Computed values

When tetragonal Ba2CoAgC (P4/mmm, No. 123) (at 3 GPa) is calculated with DFT (r2SCAN) (remark: without LO-TO splitting), the highest phonon wavenumber at q = 0 (without LO–TO splitting) is 707 cm^-1.
We ran hybrid DFT (HSE06) on L21 MnCo2Sn (-1.5% uniaxial strain along [110]) and found that its computed bandgap is 0.00 eV.
We ran DFT (r2SCAN) on trigonal B6P2AsSb3 (P3m1, No. 156) and found that its formation enthalpy is 0.13 eV atom⁻¹.
When In (I4/mmm) is calculated with DFT-PBEsol, the density of electronic states g(E) within roughly 0.2 eV on either side of the Fermi level is 0.419 states/eV per atom and the average electron speed at the Fermi level is 15.87 10⁵ m/s.
We ran DFT (r2SCAN) on MnPd5 (P-62m) (remark: not the ground state) and found that its frequency of the lowest Γ-point optical mode (negative values denote imaginary frequencies) is 98.50 cm^-1.
When RuNi3Al4 (P4/mmm) is calculated with DFT-PBEsol, the density of electronic states g(E) within roughly 0.2 eV on either side of the Fermi level is 0.503 states/eV per atom, the Hill shear modulus is 78.80 GPa, the aggregate Young's modulus Y (VRH) is 206.5 GPa, the elastic stiffness constant C11 is 243.2 GPa, the elastic stiffness constant C12 is 138.4 GPa and the elastic stiffness constant C13 is 161.0 GPa.
We ran PET-OMAD-S (machine-learned potential) on Ga2CS (I-42d) (-2.4% biaxial strain in the (100) plane) and found that its average volume per atom is 15.2 A^3/atom.
We ran DFT-PBEsol on orthorhombic Rb2SnBrI3 (Immm, No. 71) (on the lattice of Cs2SnBrI3) and found that its frequency of the lowest Γ-point optical mode (negative values denote imaginary frequencies) is -25.31 cm^-1.
We ran HISS+SOC on CoAuBi3 (P21/m) (+2% biaxial strain in the (001) plane, other dimensions held) and found that its density of electronic states g(E) within roughly 0.2 eV on either side of the Fermi level is 0.310 states/eV per atom.
We ran DFT (r2SCAN) on tetragonal MgCdTe2 (P-4m2, No. 115) (+1.5% biaxial strain in the (001) plane) (remark: without LO-TO splitting) and found that its highest phonon wavenumber at q = 0 (without LO–TO splitting) is 249 cm^-1.
When tetragonal Y2WMo (P4mm, No. 99) is calculated with DFT (r2SCAN), the ab-plane electron-phonon resistivity at room temperature is 28.28 uOhm cm, the ρ_ph(300 K) along c is 55.01 uOhm cm, the electron-phonon coupling constant λ is 0.484 and the conduction-electron mean free path at room temperature is 4.073 nm.
We ran DFT (r2SCAN) on orthorhombic RbAuSeS (Pmc21, No. 26) and found that its mean high-frequency relative permittivity is 6.192 and its mean long-wavelength refractive index is 2.488.